Calculated properties

compound	space group	system	method	remark	result
4H-silicon carbide	-	defect pair of a vanadium substitutional on Si and a P substitutional on C, in its lowest form at each charge	r²SCAN	not checked against measurements	charge-state transition level (+1/0) referenced to the VBM 1.28 eV; linear pressure coefficient of ε(+1/0) − E_VBM 10 meV/GPa; d[EC − ε(+1/0)]/dP -8 meV/GPa
alpha-quartz GeO2	P3121	vacancy of O, net spin 1 μB at charge +1 and 0 μB at charge 0, in a metastable form at charge +1	DD-r2SCAN	one charge is never the lowest (negative U)	charge-state transition level (+1/0) referenced to the VBM 2.34 eV; charge-state transition level (+1/0) under the CBM 5.48 eV